First-principles data

4H-silicon carbide (space group P6₃mc, no. 186), Ti_{Si}-Cl_{C} pair, 4H polytype, charge +2, spin 1/2, on the quasi-cubic site of C and the quasi-cubic site of Si, about Cs symmetry, nucleus: Si with 4 C at 1.85 to 1.94 Å, 2.67 Å from the atom with the most spin, mean of 2 alike by r²SCAN on HSE06 geometries (remark: the isotropic part lacks core polarization) → isotropic ²⁹Si hyperfine coupling a -19.4 MHz, axial ²⁹Si hyperfine coupling b (A∥ = a + 2b) -1.14 MHz